1. MoWO6 (molybdenum tungsten oxide) (space group P4mm): rSCAN (remark: doubtful) directional harmonic mean hole mass ⟨1/mh*⟩⁻¹ 1.647 m0
2. CsNaPdI2Br4 (space group I-4m2): r²SCAN (remark: doubtful) directional harmonic mean hole mass ⟨1/mh*⟩⁻¹ 1.057 m0